Calculated properties

r2SCAN meta-GGA gives an O atom (bonded to 1 In, 1 Ga and 1 Zn; 3.01 Å from the defect) at interstitial H (charge +1; as a hydroxyl; nearest metals Ga at 2.4 Å, Ga at 2.5 Å, Zn at 2.9 Å, In at 3.1 Å and Ga at 3.2 Å) in amorphous In-Ga-Zn oxide (In:Ga:Zn = 1:2:1) (remark: not checked against measurements; a learned potential made the glass; without the cell's charged background, about 0.2 eV higher per unit of positive charge; with the core hole its sign may differ) an initial-state O 1s binding-energy shift (relative to its element's mean in the defect-free film) of -0.49 eV and an initial-state O 1s binding-energy shift (relative to the same atom without the defect) of 0.06 eV.
HSE06 hybrid DFT gives interstitial Ru in ZrSiO4 in I41/amd (remark: a lower state may be missing; less sure for a partly filled d or f shell; a charge may not be stable; an unsure finite-size correction; the carriers may be the host's own; the host's gap may be too narrow; this method missed its lab check) a transition level above valence band (+5/+4) of 0.19 eV and a transition level below conduction band (+5/+4) of 6.27 eV.
r2SCAN + T-matrix and Boltzmann transport gives a Pb_Ga center in hexagonal GaN (net charge -1 per defect, number density 1 x 10^20/cm^3, scattering by free charge carriers excluded) (remark: this method missed its lab check on dopants that give free carriers; the defect's scattering is probably a little low) a mean phonon-defect scattering rate (1 THz) of 0.60 ns⁻¹, a mean phonon-defect scattering rate (1.5 THz) of 7.7 ns⁻¹, a mean phonon-defect scattering rate (2 THz) of 260 ns⁻¹, a mean phonon-defect scattering rate (3 THz) of 61 ns⁻¹, a mean phonon-defect scattering rate (4 THz) of 63 ns⁻¹ and a mean phonon-defect scattering rate (6 THz) of 76 ns⁻¹.
rev-vdW-DF2 predicts that H/Al3Ti(110) (adatom, Al-terminated surface, preadsorbed C at 10.7 nm⁻²) (A = 1.4 nm²) (remark: the surface itself rearranges; the layer rearranges into a lower form than its reference; the layer has a lower arrangement that the search missed; may include a further rebuilding of the surface) has a shortest bond from adsorbate H to surface Al of 1.81 Å.
a mean-field microkinetic model on r2SCAN+rVV10//rev-vdW-DF2 (worse than guessing on published processes) predicts that thermal ALD of Co on Co(0001) from CoH(PF3)4, then N2O (doses: 10 Pa for 2 s then 100 Pa for 10 s, with 5 s purges) (remark: this model missed its lab check; no growth of Co, with solid Co3O4 favoured; that may be false, as this functional puts deposition too far uphill; not yet steady) has a net Co growth per cycle (400 °C) of 0.037 atoms/nm².
rev-vdW-DF2 gives an ordered monolayer of the thiol C10H5F17S (R-SH → RS* + ½ H2, R = 1H,1H,2H,2H-perfluorodecyl) on (111) face of bare iridium (packing density 3.14 molecules/nm², 2 per supercell) (remark: this kind of calculation missed its lab check) a monolayer thickness (from the uncoated surface's top atom to the molecules', not counting H) of 13.1 Å.
transition-state theory on HSE06-D3(BJ)//r2SCAN+rVV10 predicts that the reaction GaEt3 → GaEt2* + Et* (dissociative adsorption) on bare (-111) surface of monoclinic HfO2 (surface supercell of 1.31 nm²) (remark: r2SCAN+rVV10 missed its lab check on barriers; a lower path may exist) has a log10 of the rate constant of crossing the barrier in s⁻¹ (from the adsorbed state, 100 °C) of 6.4, a log10 of the rate constant of crossing the barrier in s⁻¹ (from the adsorbed state, 200 °C) of 7.8, a log10 of the rate constant of crossing the barrier in s⁻¹ (from the adsorbed state, 300 °C) of 8.8 and a log10 of the rate constant of crossing the barrier in s⁻¹ (from the adsorbed state, 400 °C) of 9.4.
PBEsol ΔSCF on HSE06 geometries gives an N atom (bonded to 4 Ga at 1.86 to 1.95 Å; 1.9 Å from the defect's centre; 1.6 Å into the GaN from the interface at the Ga face (0001) of GaN) at a Ga dangling bond (backed by three N) (charge +1; 1.1 Å into the GaN from the interface at the Ga face (0001) of GaN) in a stack of SiO2 on the polar faces of GaN (remark: atoms' shifts narrowly missed their lab check; one small model of the interface) a core-level N 1s binding-energy shift (relative to the same atom without the defect) of 0.96 eV, an initial-state part of the N 1s shift (relative to the same atom without the defect) of 0.99 eV and a final-state (screening) part of the N 1s shift (relative to the same atom without the defect) of -0.03 eV.
HSE06 on r2SCAN+rVV10 geometries gives a one-layer AgSbP2Se6 sheet adopting the CuInP2S6 structure (P down, relaxed from a polar starting geometry) (remark: not checked against measurements; it has no polar well) an electrostatic potential step (vacuum above minus below) of -0.002 V.
r2SCAN ΔSCF gives V_Cu–Cl_O in Cu2O in Pn-3m (charge 0, atom: O with 3 Cu at 1.81 Å, 1.7 Å from the defect) (remark: such values missed their lab check) a core-level O 1s binding-energy shift (relative to the perfect crystal) of -1.34 eV, an initial-state part of the O 1s shift (relative to the perfect crystal) of -1.18 eV and a final-state (screening) part of the O 1s shift (relative to the perfect crystal) of -0.16 eV.
r2SCAN meta-GGA gives an O atom (bonded to 1 In, 2 Ga and 1 Zn; 2.44 Å from the defect) at interstitial H (charge -1; as a hydroxyl; nearest metals Ga at 2.4 Å, In at 2.8 Å, Zn at 2.9 Å, Zn at 3.0 Å and Ga at 3.6 Å) in amorphous In-Ga-Zn oxide (In:Ga:Zn = 3:2:1) (remark: not checked against measurements; a learned potential made the glass; it may ionize in a larger cell; metals trap two of the electrons, and in HSE06 such forms are almost never as stable as charge +1; includes a lasting rearrangement of the glass; without the cell's charged background, about 0.2 eV higher per unit of positive charge; with the core hole its sign may differ) an initial-state O 1s binding-energy shift (relative to its element's mean in the defect-free film) of 0.39 eV and an initial-state O 1s binding-energy shift (relative to the same atom without the defect) of 0.47 eV.
rev-vdW-DF2 gives gaseous Cr(C10H16Si)(CO)3 (C10H16Si has SMILES Cc1ccc([Si](C)(C)C)cc1) (from the crystal structure (P21/c, Z = 4, primitive cell)) a dipole moment of 5.94 D and a mean Cr-C bond length of 2.085 Å.